r²SCAN run on InGaZnO4 (amorphous, low density, 5.24 g/cm³), O vacancy holding two H (charge +2) (remark: not checked against measurements; a learned potential made the glass; without the cell's charged background, about 0.2 eV higher per unit of positive charge; with the core hole its sign may differ; some sites include a lasting rearrangement of the glass) finished: initial-state O 1s binding-energy shift (averaged over the O other than a hydroxyl's within 4 Å of the defect, relative to the same atoms without it, mean over 8 sites) = 0.17 eV, initial-state O 1s binding-energy shift (averaged over the O other than a hydroxyl's within 4 Å of the defect, relative to the same atoms without it, lowest of 8 sites) = 0.05 eV, initial-state O 1s binding-energy shift (averaged over the O other than a hydroxyl's within 4 Å of the defect, relative to the same atoms without it, highest of 8 sites) = 0.35 eV